compound  symmetry  system  theory  result
Y4ZnAl  P4/mmm  (110) surface, slab thickness = 9.9 Å  DFT-r2SCAN  computed Eg 0.0 eV
Al4Zr2TiO12  R-3  -  DFT-r2SCAN  mean atomic volume 10 Å³/atom
Pd3Ag  Cmmm  -  DFT-r2SCAN  mean density of states in a window of roughly ±0.4 eV centred on EF 1.023 states/eV per atom
In2SnSiO6  P31m  -  MACE-MPA-0 (machine-learned potential)  B0 66 GPa
ScHf2Zr4Ti  P4/mmm  neutral Ti antisite on the Sc site, 32 atoms per supercell  DFT-r2SCAN  average outward movement of the atoms coordinating the defect site -0.055 Å; largest displacement of a host atom 0.088 Å
Al5AsSb4  Imm2  (100) surface, slab thickness = 8.6 Å  PBEsol+D3(BJ)  E_vac − E_CBM 4.0 eV
PbBrI  R-3m  -  evGW@r2SCAN  computed widest DOS gap near the Fermi level EF 3.327 eV; computed energy of the lowest unoccupied state relative to the highest occupied state 3.327 eV
ZrTiTe4  P2/m  neutral Te antisite on the Ti site, 24 atoms per supercell  r2SCAN+D3(BJ)  mean density of states in a window of roughly ±0.4 eV centred on EF 0.369 states/eV per atom